Calculated properties

Q: What does PBE0-D3(BJ)//ωB97X-D3(BJ) give for gaseous Ti(NEt2) (name: (diethylamido)titanium) (remark: the doublet is spin-contaminated, so the true gap may differ much; a ground state's spin is unsure)?
A: The ΔEel(quartet → doublet) is 0.37 eV.

Task: estimate the PBE0-D3(BJ)//ωB97X-D3(BJ) result for gaseous NbI3⁻ (quartet, anion of: niobium triiodide) (remark: the doublet is spin-contaminated, so the true gap may differ much).
Answer: ΔEel(quartet → doublet) 0.59 eV

Task: estimate the r2SCAN-D4//ωB97X-D3(BJ) result for gaseous CoCp(PH3)⁺ (quartet, cation of: (cyclopentadienyl)(phosphine)cobalt) (remark: the doublet is spin-contaminated, so the true gap may differ much).
Answer: ΔEel(quartet → doublet) 0.17 eV

Task: estimate the B2GP-PLYP-D3(BJ)//ωB97X-D3(BJ) result for gaseous MoOF (name: fluorooxomolybdenum) (remark: the doublet is spin-contaminated, so the true gap may differ much).
Answer: ΔEel(quartet → doublet) 0.50 eV